{"compound": "1T-PtSe2", "space_group": "P-3m1, #164", "method": "DFT-LDA", "D(E) averaged from about 0.2 eV below to about 0.2 eV above E_F [states/eV per atom]": 0.261}
{"compound": "molybdenum cobalt silicide MoCoSi", "space_group": "F-43m, #216", "method": "SevenNet-0 (machine-learned potential)", "heat of formation [eV atom⁻¹]": -0.19}